Calculated properties

HSE06-D3(BJ)//r2SCAN+rVV10 gives the reaction Hacac → acac* + H* (by O-H scission; Hacac = acetylacetone (enol)) on amorphous TiO2 with 4.1 OH per 100 Å² of surface (A = 1.46 nm² per cell) (remark: not checked against measurements; one patch of a glass that a learned potential made) a final-state energy with products adsorbed, relative to reactants at infinite separation of -1.29 eV.
rev-vdW-DF2 on r2SCAN+rVV10 geometries predicts that the reaction Si-CH3 + NH3 → Si-NH2 + CH4 of one molecule with one Si-CH3 bond in organosilicate glass (SiCOH) with one methyl group to three Si (modelled as Si30C10O55H30) (mean over 3 typical bonds) (remark: the same calculation in r2SCAN+rVV10 missed its lab check on reaction energies; the glass is a bond-switching model) has a ΔE_r (free gas + empty glass → reacted glass + free gaseous byproduct, < 0 if favorable) of -0.61 eV.
rev-vdW-DF2 predicts that the surface reaction CH3C(CH)C(CH)CH3_ads → CH3C(C)C(CH)CH3_ads + H_ads on single-crystal Ru(10-11) (remark: not checked against measurements) has a reaction energy with each species adsorbed separately of -0.65 eV.
RPBE//rev-vdW-DF2 predicts that the reaction Ta((CH3)3CN)(N(CH3)2)2(NH2)* → Ta((CH3)3CN)(HN(CH3)2)(N(CH3)2)(NH)* on N-terminated ε-TaN(10-11) (remark: this method puts whole depositions too far uphill) has a reaction energy with each species adsorbed separately of -1.24 eV.
r2SCAN+rVV10//rev-vdW-DF2 predicts that the reaction MoO2Cl2* + AlH3* → AlH3Cl* + MoO2Cl* on Mo(110) (remark: this method puts whole depositions too far uphill; a bond is so stretched that an adsorbate may be little more than its pieces) has a reaction energy with each species adsorbed separately of 0.07 eV.
r2SCAN+rVV10//rev-vdW-DF2 gives the reaction Co(tmeda)Cl2* → CoCl2* + tmeda* on Co(0001) (tmeda: tetramethylethylenediamine) (remark: this method puts whole depositions too far uphill; a bond is so stretched that an adsorbate may be little more than its pieces) a reaction energy with each species adsorbed separately of 0.80 eV.
r2SCAN+rVV10 predicts that the reaction Si-H + CH3OH → Si-OCH3 + H2 of one molecule with one Si-H bond in hydrogenated amorphous silicon carbonitride (SiCN:H) with 39% H (modelled as Si36N22C28H54) (lowest found in a search over such bonds) (remark: this method missed its lab check on reaction energies; the glass is a bond-switching model) has a ΔE_r (free gas + empty glass → reacted glass + free gaseous byproduct, < 0 if favorable) of -1.27 eV.
r2SCAN+rVV10 predicts that the reaction MoCl5 → MoCl4* + Cl* at a full inhibitor layer of acetic acid (bound by AcOH + OH* → C2H3O2* + H2O; 3.9 per nm²), less one molecule per cell, on amorphous Ta2O5 with 4.7 OH per 100 Å² of surface (A = 1.27 nm² per cell) (remark: not checked against measurements; in the adsorbed product the ligand only bridges to the surface; one patch of a glass that a learned potential made; the slab has a lower form) has a final-state energy with products adsorbed, relative to reactants at infinite separation of -1.12 eV.